DFT (PBEsol) gives neutral V<sub>As</sub> (site 1 of 5) in GaIn<sub>4</sub>As<sub>5</sub> in R3m (periodic cell with 30 atoms) (remark: doubtful: the moment doesn't fit the electron count, so bands are partly filled on this k-mesh) a computed gap between filled and empty levels of 0.000 eV.